Simulation summary

DFT (r2SCAN) predicts that interstitial O next to interstitial O in alpha-quartz SiO2 (P3221) (charge -2) has a net atomic charge from Bader analysis for one O atom 1.1 Å from the center of the defect of -0.83 e, a net atomic charge from Bader analysis for one O atom 1.3 Å from the center of the defect of -0.85 e, a net atomic charge from Bader analysis for one O atom 1.4 Å from the center of the defect of -1.61 e, a net atomic charge from Bader analysis for one Si atom 1.5 Å from the center of the defect of 3.24 e, a net atomic charge from Bader analysis for one Si atom 2.1 Å from the center of the defect of 3.22 e and a net atomic charge from Bader analysis for one O atom 2.5 Å from the center of the defect of -1.61 e.
r²SCAN on r²SCAN+rVV10 geometries predicts that an O atom (in ClMoO2; bonded to Mo, and to Hf of the surface) of reacted MoO2Cl2 (split into ClMoO2 (on Hf and O) and Cl (on Hf)) on bare, unpassivated (001) surface of the monoclinic polymorph of HfO₂ (coverage 0.95 per nm²) (remark: the surface is metastable, as it has a lower form; other products may be lower) has a Bader charge on O in the ground state of -1.08 e, a Bader atomic charge q(O) in the core-hole final state, hole charge counted of -0.68 e and a core-hole-induced increase in the adsorbate's Bader electron count (overestimates CT) of 0.41.
r²SCAN on r²SCAN+rVV10 geometries predicts that a surface O atom (bonded to 3 Al; accepting an H bond from O; 2.9 Å below the adsorbate-free surface's top heavy atom) beside intact adsorbed SiCl4 on amorphous Al₂O₃ with a surface OH density of 7.2 nm⁻² (coverage 0.90 per nm²) (remark: one small patch, and a learned potential made the glass; the surface is metastable, as it has a lower form; a bond of the surface opens) has a Bader charge on O in the ground state of -1.64 e and a Bader atomic charge q(O) in the core-hole final state, hole charge counted of -0.94 e.
DFT (r2SCAN) predicts that As at the Zr position (As_Zr) in monoclinic zirconium oxide (charge +1, atom: O with 3 Zr at 2.05 to 2.11 Å, 3.0 Å from the defect) has a ground-state Bader charge of O of -1.28 e and a Bader charge difference Δq of O (defective minus pristine crystal) of 0.08 e.